{"formula": "amorphous Ge43Te37Se20", "xc": "r2SCAN with HSE06's shift", "remark": "a learned potential made the glass; this method failed a lab check: Tauc gap, between like materials", "computed band gap energy by the Tauc method [eV]": 0.663}
{"formula": "amorphous SiO2-La2O3-Al2O3 (molar ratio 80.2:12:7.8)", "xc": "r2SCAN meta-GGA", "remark": "a learned potential made the glass", "DC dielectric constant": 7.16}
{"formula": "amorphous In62Zn27Sn11 oxide", "xc": "r2SCAN+rVV10", "remark": "a learned potential made the glass", "density [g/cm3]": 6.605, "Young's modulus (Y) [GPa]": 104, "average cation CN": 5.29, "mean bond distance [Å]": 2.114, "formation energy per atom [eV per atom]": -1.72}
{"formula": "amorphous Se45Sb21As20In14", "xc": "r2SCAN with HSE06's shift", "remark": "a learned potential made the glass", "RI at 1550 nm": 3.618}
{"formula": "amorphous As40Ge10Se50", "xc": "r2SCAN with HSE06's shift", "remark": "a learned potential made the glass; this method failed a lab check: Tauc gap, between like materials", "computed band gap energy by the Tauc method [eV]": 1.40}
{"formula": "amorphous Sb40Se60", "xc": "r2SCAN+rVV10", "remark": "a learned potential made the glass", "density [g/cm3]": 5.209, "Young's modulus (Y) [GPa]": 18.2, "formation energy per atom [eV per atom]": -0.195}
{"formula": "amorphous In57Sn19Zn17Ge7 oxide", "xc": "r2SCAN+rVV10", "remark": "a learned potential made the glass", "density [g/cm3]": 6.524, "Young's modulus (Y) [GPa]": 110, "average cation CN": 5.45, "mean bond distance [Å]": 2.101, "formation energy per atom [eV per atom]": -1.75}
{"formula": "amorphous Co58B34Hf8", "xc": "r2SCAN meta-GGA", "remark": "a learned potential made the glass", "density [g/cm3]": 8.953, "average CN": 11.5, "mean bond distance [Å]": 2.377, "formation energy per atom [eV per atom]": -0.136}